DFT results

Calculations on electron carriers in Pb6Se5 (C2/m) with HSE06 + SOC yield a peak relaxation-time-normalized power factor at room temperature of 9.8 ×10¹⁰ W/(m K² s), a peak relaxation-time-normalized power factor at 600 K of 20 ×10¹⁰ W/(m K² s) and a peak relaxation-time-normalized power factor at 900 K of 18 ×10¹⁰ W/(m K² s). Calculations on MgTa2S4 (Imm2) with r²SCAN yield a constant-volume specific heat (Cv, 298 K) of 0.297 J g⁻¹ K⁻¹. Calculations on NbRhSn (F-43m) with r²SCAN yield a dominant Raman mode frequency of 187 1/cm, a strongest Raman peak area as % of total spectral area of 83, a Raman scattering efficiency of the most intense mode of 18000 ×10⁻⁹ per cm per sr, a Raman efficiency summed over all modes of 22000 ×10⁻⁹ per cm per sr and a ⟨ε_∞⟩ of 21.77. Calculations on CsCeCuS3 (Cmcm) with r2SCAN+rVV10 yield a d_NN(Cu–S) of 2.29 angstrom, a d_NN(Ce–S) of 2.71 angstrom and a d_NN(Cs–S) of 3.48 angstrom. Calculations on BaSrMgAs2 (Cmc21) with r²SCAN yield a n_a of 2.833, a n_b of 2.755 and a refractive index for polarisation parallel to the c-axis of 2.820. With r2SCAN+rVV10 and r2SCAN, we obtain for 3R-MoSe2 a stiffness coefficient c11 of 186 GPa, a stiffness coefficient c12 of 46.7 GPa, a stiffness coefficient c13 of 14.2 GPa, a stiffness coefficient c33 of 43.1 GPa, a stiffness coefficient c44 of 14.9 GPa and a stiffness coefficient c14 of 3.7 GPa. With HSE06 + SOC, we obtain for p-type conduction in Sn4Te3Se (Cmmm) a 900 K Seebeck coefficient when doped to 1e+18 carriers per cubic centimeter of 44 uV/K, a 900 K Seebeck coefficient when doped to 1e+19 carriers per cubic centimeter of 74 uV/K and a 900 K Seebeck coefficient when doped to 1e+20 carriers per cubic centimeter of 171 uV/K. Calculations on SnGeVO6 (P42nm) with r2SCAN+U yield a phonon free energy at 50 K of 77 meV per atom, a phonon free energy at 100 K of 76 meV per atom, a phonon free energy at 200 K of 70 meV per atom, a phonon free energy at 298 K of 58 meV per atom, a phonon free energy at 600 K of -14 meV per atom and a phonon free energy at 1000 K of -164 meV per atom.